Simulation summary

PET-MAD-S 1.6 (machine-learned potential) predicts that a neutral vacancy on the Pt sublattice in InPt4Ba in F-43m, No. 216 (24-atom host supercell, chemical potentials taken from the elemental phases) has a formation energy of 0.9 eV. vdW-DF2 predicts that a neutral native La interstitial in AgNiLa2 in P2_1/m, No. 11 (32-atom host supercell, chemical potentials taken from the elemental phases) (remark: doubtful: it includes the strain energy of another functional's geometry) has a formation energy of 3.1 eV. optB88-vdW predicts that a neutral native Ta interstitial in TaZr3Y3N8 in R-3m, No. 166 (60-atom host supercell, chemical potentials taken from the elemental phases) (remark: doubtful: it includes the strain energy of another functional's geometry) has a formation energy of -0.5 eV. SCAN gives a neutral vacancy on the Ge sublattice (site 5 of 5) in ordered Sn0.25Ge0.75 in C2, No. 5 (36-atom simulation cell, Sn-rich chemical potentials) (remark: doubtful: it includes the strain energy of another functional's geometry) a formation energy of 2.1 eV. mBEEF predicts that a neutral vacancy on the Ta sublattice in Nb5Ta2 in C2/m, No. 12 (28-atom simulation cell, Nb-rich chemical potentials) (remark: doubtful: it includes the strain energy of another functional's geometry) has a formation energy of 3.2 eV. r2SCAN+SOC gives a neutral vacancy on the Te sublattice (next to 3 Ba, 2 Ca and 1 Sn) in SnCaBa2Te4 in P2/m, No. 10 (32-atom host supercell, chemical potentials taken from the elemental phases) (remark: doubtful: it includes the strain energy of another functional's geometry) a formation energy of 3.9 eV. r2SCAN+rVV10 predicts that a neutral Ca-on-Zn antisite defect in ZnNi2Ca2 in Immm, No. 71 (40-atom host supercell, chemical potentials taken from the elemental phases) has a formation energy of 1.6 eV. r2SCAN+SOC gives a neutral Cu-on-Au antisite defect in Cu4AuSi in C2/m, No. 12 (24-atom host supercell, chemical potentials taken from the elemental phases) (remark: doubtful: it includes the strain energy of another functional's geometry) a formation energy of 0.4 eV.